PBEsol, fully quasi-harmonic predicts that hexagonal ThAl₃ (space group P6₃/mmc) has a mean linear thermal expansion at 300 K in the full quasi-harmonic approximation by PBEsol of 10.3 10⁻⁶/K.
r2SCAN meta-GGA gives NaPd7H2 (space group Fm-3m) (remark: the magnetic order is undecided) a largest atomic moment of 0.13 μB, a magnetisation of 0.06 T, a size of the spin polarisation at Fermi level of 29 % and a lead of parallel spins over the best other order of 0.0 meV per magnetic atom.
r2SCAN, of the electrons alone, at long wavelengths predicts that monoclinic Ba₅Zr₅Ge₂S₁₉ (space group P2₁/m) has a refractive index of 2.796 and a birefringence of 0.084.
r2SCAN meta-GGA predicts that rhombohedral MgTi₂NH (space group R3m) has a formation energy of -0.94 eV/atom.
r2SCAN+rVV10 predicts that GeNb3Te3 (space group P63/m) has a net magnetic moment of 0.00 μB/atom.
r2SCAN+rVV10, averaged at 300 K gives CuTeSeCl (space group P21/c) a mean hole mass of 2.26 mₑ.
r2SCAN meta-GGA predicts that tetragonal Zr₂Ni₂Sn (space group P4/mbm) has a formation energy of -0.59 eV/atom.
r2SCAN meta-GGA gives trigonal Li₂CoAl₂Si (space group P3m1) a volume of 12.2 Å³/atom.